Calculated properties

| crystal | space group | case | method | remark | substitution energy E_sub [eV] |
|---|---|---|---|---|---|
| In3Ga3AlP7 | R3m | Zn_In (site 3 of 3), 1 in 9 | r2SCAN+D4 | - | 0.52 |
| Sc2VNi9 | P4/mmm | Cr_V, 1 in 4 | SevenNet-0 (machine-learned potential) | - | 0.44 |
| MoSi2-type Ti2Pd | I4/mmm | Bi_Pd, 1 in 9 | r2SCAN | doubtful | 1.72 |
| CdInSbS | R3m | Ag_Cd, 1 in 7 | rev-vdW-DF2 | doubtful: it includes the strain energy of another functional's geometry | 0.79 |
| YPtP | P-6m2 | Hf substituting for Y, 1 in 12 | r2SCAN | - | 1.41 |
| In2Al5P3As4 | R3m | S substituting for As (site 3 of 4), 1 in 12 | rev-vdW-DF2 | doubtful: it includes the strain energy of another functional's geometry | 0.08 |
| BaSr2O | Fd-3m | La_Sr, 1 in 16 | r2SCAN | doubtful: the cells may be in different spin or electronic states, so their differences needn't come from the stated change | -1.25 |
| Rb2CdFCl3 | Immm | Na_Rb, 1 in 10 | PBEsol | - | 0.72 |
| Hf4ZnInC2 | P-6m2 | Ge_In, 1 in 4 | r2SCAN+SOC | doubtful: it includes the strain energy of another functional's geometry | -0.14 |
| Hf3ZrS7Se | P3m1 | Te substituting for S (site 1 of 7), 1 in 28 | vdW-DF | doubtful: it includes the strain energy of another functional's geometry | 1.46 |
| Hf4S4SeTe3 | P1 | Sb_Te (site 3 of 3), 1 in 6 | rev-vdW-DF2 | doubtful: it relaxed to a cell whose proportions differ from the given one's by over 8% | 1.23 |
| Bi2TiO5 | Cmc21 | P_O (1-fold site), 1 in 20 | r2SCAN | - | 5.61 |